* Rh₆IrPd in C2/m, #12: DFT-r2SCAN plasma frequency 6.65 eV, RMS Fermi velocity 4.45 ×10⁵ m/s, ρ_0λ product 5.38 ×10⁻¹⁶ Ω m², ω_p,min 6.29 eV, maximum plasma energy ħω_p 7.28 eV, best-axis ρλ 4.68 ×10⁻¹⁶ Ω m²